* initially adsorbate-free 4H-SiC(11-20) bearing 11.2 adsorbed HF per nm², 1.07 nm² cell: r2SCAN+rVV10 (remark: a rebuilt layer, which a real surface needn't reach; from a provisional projection) mean ICOHP of the intact back bonds to C before the modification (surface Si bonded to 1 F of the added atoms) -8.34 eV, mean ICOHP of the intact back bonds to C after the modification (surface Si bonded to 1 F of the added atoms) -7.45 eV